First-principles data

formula & space group & functional & result \\
\hline
BaIr2GeP & I4mm & r²SCAN & iridium electric field gradient (V$_{zz}$) 11.9 ×10²¹ V/m²; Ir-site field-gradient asymmetry parameter 0.41 \\
Mg$_{3}$PdPt$_{2}$In$_{3}$ & P$\bar{6}$2m & r²SCAN & platinum electric field gradient (V$_{zz}$) 7.76 ×10²¹ V/m²; Pt-site field-gradient asymmetry parameter 0.00 \\
Y$_{2}$PtTe & R$\bar{3}$m & r²SCAN+rVV10 & platinum electric field gradient (V$_{zz}$) 4.82 ×10²¹ V/m²; Pt-site field-gradient asymmetry parameter 0.00 \\
CsYHgF6 & Imma & r²SCAN & mercury electric field gradient (V$_{zz}$) -17.9 ×10²¹ V/m²; Hg-site field-gradient asymmetry parameter 0.77; magnitude of the Hg quadrupole coupling constant 168 MHz; maximum mercury nuclear quadrupole resonance (NQR) frequency 91.7 MHz \\
RhIrPt & P4/nmm & r²SCAN & platinum electric field gradient (V$_{zz}$) 1.86 ×10²¹ V/m²; Pt-site field-gradient asymmetry parameter 0.00 \\
Ho$_{3}$Ir & Pnma & r²SCAN & iridium electric field gradient (V$_{zz}$) 19.8 ×10²¹ V/m²; Ir-site field-gradient asymmetry parameter 0.19; magnitude of the Ir quadrupole coupling constant 390 MHz; maximum iridium nuclear quadrupole resonance (NQR) frequency 196 MHz \\
CsHgScTe$_{3}$ & Cmcm & r²SCAN+rVV10 & mercury electric field gradient (V$_{zz}$) -12.0 ×10²¹ V/m²; Hg-site field-gradient asymmetry parameter 0.77 \\
Co$_{2}$RhIr & I$\bar{4}$m2 & r²SCAN & rhodium electric field gradient (V$_{zz}$) -0.53 ×10²¹ V/m²; iridium electric field gradient (V$_{zz}$) -2.34 ×10²¹ V/m²; Ir-site field-gradient asymmetry parameter 0.00; magnitude of the Ir quadrupole coupling constant 46.2 MHz; maximum iridium nuclear quadrupole resonance (NQR) frequency 23.1 MHz \\